Formula  Symmetry  experimental value  Method  Remark  Result
BiTeBr  P63mc  -  r2SCAN+D4  -  volume 35.6 Å³ per atom
Na₂PuF₆  P321, No. 150  -  r²SCAN  -  volume 12.4 Å³ per atom
LiNiSnO₄  Imma, No. 74  -  r²SCAN  -  density 5.38 g/cm³; energy above competing phases 41 meV/atom; cohesive energy 4.63 eV/atom
Ta₂Mo₂O₁₁  R-3m, No. 166  -  r2SCAN+D4  -  density 5.23 g/cm³; energy above competing phases 1 meV/atom
U2VC3  R-3m  -  r²SCAN  the magnetic order is undecided  net moment 0.00 μB per atom
MgRh3  Pm-3m  -  r²SCAN  -  density 9.74 g/cm³; energy above competing phases 71 meV/atom; cohesive energy 4.70 eV/atom; states at Fermi level 1.03 per eV per atom
RbNiSnO₄  P2₁/m, No. 11  -  r²SCAN  -  share of O p in the valence edge 62 %
K₃MoS₃  P-62m, No. 189  -  r2SCAN+rVV10  -  volume 27.7 Å³ per atom
WO₃  I23, No. 197  WO3 (P21/c): density = 7.3 g/cm³, cohesive energy = 2439.8 kJ/mol, or 6.3217 eV per atom (standard enthalpy of atomisation at 298 K)  r2SCAN+rVV10  -  density 7.43 g/cm³; energy above competing phases -65 meV/atom; cohesive energy 6.57 eV/atom
SrMnPdAs₂  P4/mmm, No. 123  -  r²SCAN  -  energy of formation -0.85 eV per atom
TlCuF₆  R-3, No. 148  -  r²SCAN  -  largest atomic moment 1.21 μB; magnetisation 0.00 T; lead of parallel spins over the best other order -5.8 meV per magnetic atom
MgCd₂S₃  P-3m1, No. 164  -  r2SCAN+rVV10  -  shear modulus 44 GPa